DFT results

Calculations on the etch step (*N)3Si(NH2) + HF(g) + HF(g) → (*N)3SiF + HF(g) + NH3(g) (HF replacing NH2, with a second HF as the proton's relay) on Si$_{3}$N$_{4}$ (amorphous, surface NH$_{2}$: 4.3 nm⁻², surface NH: 4.3 nm⁻²) (at the silicon atom originally bound to nitrogen at 1.72, 1.75, 1.77 and 1.77 Å, with the 1.72 Å bond being cleaved, 1.16 nm² slab model) with HSE06-D3(BJ)//r2SCAN+rVV10 (remark: its edge-sharing tetrahedra may be unusually reactive; one patch of a glass that a learned potential made; one site of one small amorphous model; the surface is metastable, as it has a lower form) yield a calculated thin-slab band gap including surface states after the reaction step and removal of any gaseous product of 4.51 eV, a position of the slab's highest occupied electronic level after the step and loss of any gaseous product (vacuum level set to zero) of -5.37 eV and a lowest unoccupied energy level of the slab relative to vacuum after the reaction step and removal of any gaseous product of -0.86 eV.

Calculations on the etch step (*O)2ZrF2 + HF(g) + H2O(g) → (*O)ZrF3···*OH + H2O(g) (HF adding across the Zr-O back bond, with H2O as the proton's relay; once the site has reacted with 1 HF; Zr in place of the reacting Si atom; the site also has a dative bond to *OH) on α-cristobalite SiO$_{2}$(101) slab terminated by 4.9 single Si–OH groups per nm² of surface (lateral cell size: 1.63 nm²) with r2SCAN+rVV10 yield a calculated thin-slab energy gap before the reaction step, taking surface states into account of 6.18 eV, a calculated transition-state bandgap of the thin slab with surface states of 6.34 eV and a calculated thin-slab band gap including surface states after the reaction step and removal of any gaseous product of 6.30 eV.

With HSE06-D3(BJ)//r2SCAN+rVV10, we obtain for the etch step (*Si)2(*SiF)SiF + HCl(g) → (*Si)2SiClF + *SiHF (HCl breaking the Si-Si dimer bond) on Si(100)-(2×1), with one F on each dimer atom (1.18 nm² cell) (remark: its k-points omit Γ, so the gap may be too wide) a calculated thin-slab energy gap before the reaction step, taking surface states into account of 1.88 eV, a pre-reaction highest occupied energy level of the slab with respect to vacuum of -7.12 eV, an energy of the lowest unoccupied state of the initial slab, referenced to vacuum of -5.24 eV, a calculated transition-state bandgap of the thin slab with surface states of 1.96 eV and a calculated electronic gap of the thin slab model with surface-bound products, counting surface states of 1.93 eV.